First-principles data

ScNiIrSn in F4̄3m by r2SCAN meta-GGA => unscreened plasma energy of free electrons 2.32 eV, lowest plasmon 14.59 eV, sunlight absorbed by an opaque piece 48 %, daylight through a 10 nm film 33 %, mean interband ε2 from 800 to 2500 nm 48
La₃Ni₂IrZn₃ in P6̄2m by r2SCAN meta-GGA => shear modulus 27.4 GPa, Young's modulus 73.8 GPa, Poisson ratio 0.34, density 8.41 g/cm³, hydrostatic bulk modulus 78.5 GPa, universal anisotropy index 0.38
Sc5InSi2 in I4/mcm by r2SCAN meta-GGA => electrons per atom (filled shells, Sc 3d) 1.8, band centre from the Fermi level (filled shells, Sc 3d) -1.68 eV, electrons per atom (filled shells, In 5s) 1.3, band centre from the Fermi level (filled shells, In 5s) -6.03 eV, electrons per atom (filled shells, In 5p) 3.1, band centre from the Fermi level (filled shells, In 5p) -1.81 eV
Ag₃AuSeS in I2₁3 by r2SCAN meta-GGA => elastic constant (C11) 72.2 GPa, elastic constant (C12) 53.6 GPa, elastic constant (C44) 16.3 GPa
La4AuO4I3 in Amm2 by r²SCAN+rVV10 => hole density of states mass 7.5 m_e, effective density of valence states at 300 K 5.1e+20 per cm³, distance to the next valence band 0.19 eV
zirconium(IV) telluride in C2/m by r²SCAN+rVV10 => states at the Fermi level per eV per atom of its element (Zr 4d) 0.40, states at the Fermi level per eV per atom of its element (Te 5s) 0.013, states at the Fermi level per eV per atom of its element (Te 5p) 0.19
ZnBeS2 in Cm by r2SCAN meta-GGA => nearest neighbours (Be–S) 2.09 Å, nearest neighbours (Zn–S) 2.29 Å
Bi₂CuS₃ in P1̄ by r²SCAN+rVV10 => band centre from the valence band top (filled shells, S 3p) -3.40 eV
LiAg₂F₄ in Fddd by r2SCAN meta-GGA => mean spins with what they induce (Ag) 0.50 μB
Ba₄La₂Cu₇O₁₅ in Cmmm by HSE06 hybrid DFT => sizes of the largest moments within atomic spheres (Cu) 0.69 μB
TeI3Br in Pmn21 by r²SCAN+rVV10 => formation energy -0.14 eV/atom
Ti₃WMo₂B₄ in Amm2 by r2SCAN meta-GGA => nearest neighbours (B–B) 1.83 Å, nearest neighbours (Mo–B) 2.36 Å, nearest neighbours (Ti–B) 2.36 Å, nearest neighbours (W–B) 2.36 Å
Ba₂LaRhO₆ in Fm3̄m by r2SCAN meta-GGA => bulk modulus 133 GPa
Y2Cu3AgAl4 in P-4m2 by r2SCAN meta-GGA => interband ε2 (0.5 eV) 53, interband ε2 (0.75 eV) 43, interband ε2 (1 eV) 29, interband ε2 (1.25 eV) 18, interband ε2 (1.5 eV) 17, interband ε2 (2 eV) 7.3
Ba2PtP3 in P21/c by r²SCAN+rVV10 => electrons per atom (filled shells, Ba 5p) 6.0, band centre from the Fermi level (filled shells, Ba 5p) -13.58 eV, electrons per atom (filled shells, Pt 5d) 9.1, band centre from the Fermi level (filled shells, Pt 5d) -3.59 eV, electrons per atom (filled shells, P 3p) 4.0, band centre from the Fermi level (filled shells, P 3p) -3.59 eV
MnNi₂Pt₈ in C2/m by r²SCAN + SOC => magnetic anisotropy constant 4.02 MJ/m³, magnetic anisotropy energy 1.3 meV per magnetic atom, magnetic anisotropy field 17 T, magnetic hardness parameter 3.73, bound on the energy product 72 kJ/m³, spin magnetisation 0.60 T
Rb₃Mn₂Cl₂F₅ in I4/mmm by r²SCAN+U => net magnetic moment 0.00 μB/atom
Sc₃Ni₄Zn₄ in Immm by r2SCAN meta-GGA => formation energy -0.36 eV/atom
BaRuSi in Cmcm by r²SCAN+rVV10 => interband ε2 (0.5 eV) 23, interband ε2 (0.75 eV) 22, interband ε2 (1 eV) 21, interband ε2 (1.25 eV) 13, interband ε2 (1.5 eV) 7.9, interband ε2 (2 eV) 7.7
LaPd₄Cu in Cmmm by r2SCAN meta-GGA => field gradient Vzz (La) 10.0 ×10²¹ V/m², field gradient's asymmetry (La) 0.06, quadrupole coupling size (La) 50.0 MHz, highest NQR line (La) 10.7 MHz, field gradient Vzz (Cu) -3.92 ×10²¹ V/m², field gradient's asymmetry (Cu) 0.85
Ru3Rh6Pt2 in P-1 by HSE06 hybrid DFT => theoretical band gap 0.00 eV
Ba₄LaO₅ in I4 by r2SCAN meta-GGA => elastic constant (C16) -2.5 GPa
ScRh₂Si₂ in I4/mmm by r2SCAN meta-GGA => states at the Fermi level per eV per atom of its element (Sc 3d) 0.77, states at the Fermi level per eV per atom of its element (Rh 4d) 0.33, states at the Fermi level per eV per atom of its element (Si 3p) 0.21
NiIr4ZnGa2 in P4/mmm by r2SCAN meta-GGA => shear modulus 108 GPa, Young's modulus 285 GPa, Poisson ratio 0.31, density 16 g/cm³, hydrostatic bulk modulus 253 GPa, universal anisotropy index 0.33